When the (0001) surface of Mn3TeO6 (space group R3) is calculated with r2SCAN+U (remark: may be polar), the surface energy σ is 0.77 J/m^2.

When the (10-10) surface of Cr5Si3 (space group P63/mcm) is calculated with DFT-PBEsol, the surface energy σ is 2.68 J/m^2.

We ran DFT-r2SCAN on the (110) HMnTi surface (space group P4/mmm) and found that its surface energy σ is 1.89 J/m^2.

When the (131) surface of Hg2CdF6 (space group Cmce) is calculated with DFT-r2SCAN, the surface energy σ is 0.40 J/m^2.

We ran DFT-r2SCAN on the (100) surface of BiInO3 (space group P-1) and found that its surface energy σ is 0.79 J/m^2.

We ran DFT-r2SCAN on the (101̄1) GeMn₃Y₂ surface (space group R3̄m) and found that its surface energy σ is 1.53 J/m^2.

When the (001) surface of WFe5B2 (space group I4/mcm) is calculated with DFT-r2SCAN, the surface energy σ is 1.13 J/m^2.

We ran DFT-r2SCAN on the (111) surface of K2TlBi2F10 (space group Pmmm) and found that its surface energy σ is 0.29 J/m^2.

When the (21-31) surface of Ca4Mg3H14 (space group P-62m) is calculated with DFT-r2SCAN, the surface energy σ is 0.70 J/m^2.

We ran DFT-r2SCAN on the (110) AgF₃Rb surface (space group Pm3̄m) and found that its surface energy σ is 0.41 J/m^2.

When the (100) AsAuBi₂Th₄ surface (space group P4/mmm) is calculated with r2SCAN+rVV10, the surface energy σ is 0.98 J/m^2.

We ran DFT-r2SCAN on the (011) GeRaTe₄Tl₂ surface (space group P2₁/c) and found that its surface energy σ is 0.20 J/m^2.